Calculations on Mn₄O₈Sr (space group P2₁/c, monoclinic) with r²SCAN yield a formation energy from the elements of -2.29 eV atom⁻¹.
With r2SCAN+U, we obtain for MoO(PO4) (space group Cc) a bulk modulus of 65 GPa.
With a learned potential, on slabs that it relaxed and DFT didn't, we obtain for CoPrSi (space group P4/nmm, tetragonal) a mean surface energy γ of the equilibrium morphology (slabs relaxed by ML force field, not by DFT) of 1.24 J/m^2, a relative area of the predominant {hkl} family on the equilibrium crystal shape (ECS), from MLIP-optimized slabs without DFT reoptimization of 42 %, a flatness of the Wulff construction from slabs optimized with a machine-learned interatomic potential and not with DFT of 1.99, an elongation of the equilibrium crystal shape from slabs relaxed with a machine-learned potential rather than DFT of 1 and a Wulff shape sphericity (MLIP-relaxed slabs, no DFT relaxation) of 0.86.
With r²SCAN, we obtain for B₄Co₄ThY (space group P4/mmm, tetragonal) a magnetic moment of 0.00 μ_B/atom.